Li$_4$CoGeO$_6$ in C2, monoclinic was studied in DFT-HSE06, where its maximum absolute site-projected moment within Co spheres equals 0.97 Bohr magnetons. Within DFT-HSE06, NaMn$_2$VF$_8$ in Cmmm, orthorhombic is found to have a maximum absolute site-projected moment within Mn spheres of 4.24 Bohr magnetons and a maximum absolute site-projected moment within V spheres of 1.55 Bohr magnetons. Within DFT-HSE06, RbNa$_2$CrO$_4$ in I$\bar{4}$2m, tetragonal is found to have a maximum absolute site-projected moment within Cr spheres of 0.80 Bohr magnetons. CrVCl$_4$ in C2/c, monoclinic was studied in DFT-HSE06, where its maximum absolute site-projected moment within Cr spheres equals 3.46 Bohr magnetons and its maximum absolute site-projected moment within V spheres equals 2.49 Bohr magnetons. Within DFT-HSE06, CuMn2O4 in Imma is found to have a maximum absolute site-projected moment within Mn spheres of 4.01 Bohr magnetons, a maximum absolute site-projected moment within Cu spheres of 0.72 Bohr magnetons and a maximum absolute site-projected moment within O spheres of 0.12 Bohr magnetons. Cs$_6$Ni$_5$F$_{16}$ in Cmce, orthorhombic was studied in DFT-HSE06, where its maximum absolute site-projected moment within Ni spheres equals 1.75 Bohr magnetons. Within DFT-HSE06, NbCu2NdBa2O8 in #123 (remark: 4f moments left out) is found to have a maximum absolute site-projected moment within Cu spheres of 0.68 Bohr magnetons. In experiments on NbCu2NdBa2O8 (phase not stated), the ordered moment is 0.5 μB (powder, for Cu, approximate, neutron diffraction). Within DFT-HSE06, Sr$_2$RhIr$_3$As$_4$ in P$\bar{4}$m2, tetragonal is found to have a maximum absolute site-projected moment within Rh spheres of 0.39 Bohr magnetons and a maximum absolute site-projected moment within Ir spheres of 0.22 Bohr magnetons. MnTeCl6 in C2/m was studied in DFT-HSE06, where its maximum absolute site-projected moment within Mn spheres equals 4.50 Bohr magnetons. Ta$_7$Se$_{12}$ in C2/m, monoclinic was studied in DFT-HSE06, where its maximum absolute site-projected moment within Ta spheres equals 0.69 Bohr magnetons. Within DFT-HSE06, Ba$_2$ZnF$_8$ in C2/m, monoclinic is found to have a maximum absolute site-projected moment within F spheres of 0.47 Bohr magnetons and a maximum absolute site-projected moment within Zn spheres of 0.28 Bohr magnetons. Within DFT-HSE06, Rb$_2$TlMo$_3$F$_{12}$ in C2/m, monoclinic is found to have a maximum absolute site-projected moment within Mo spheres of 1.71 Bohr magnetons. Li$_2$HgRhF$_8$ in Cmmm, orthorhombic was studied in DFT-HSE06, where its maximum absolute site-projected moment within Rh spheres equals 0.60 Bohr magnetons. Within DFT-HSE06, CeGeOSe$_2$ in P2$_1$/m, monoclinic is found to have a maximum absolute site-projected moment within Ce spheres of 0.66 Bohr magnetons. Na$_2$CeYO$_4$ in P2/m, monoclinic was studied in DFT-HSE06, where its maximum absolute site-projected moment within Ce spheres equals 0.92 Bohr magnetons. CoHfBr$_6$ in P$\bar{3}$1c, trigonal was studied in DFT-HSE06, where its maximum absolute site-projected moment within Co spheres equals 2.68 Bohr magnetons.